First-principles data

Si(100)-(2×1), with one Cl on each dimer atom, recoil ejection of Cl from the surface, kick along the outward normal to the Cl atom, which has 1 Cl-Si bond to the surface and is outermost, 1.18 nm² cell at 0 K | r²SCAN+rVV10 on r²SCAN geometries (remark: the same calculation in r2SCAN missed its lab check on differences between elements' cohesive energies) | energy to remove a neutral Cl atom to infinity without relaxation: 4.19 eV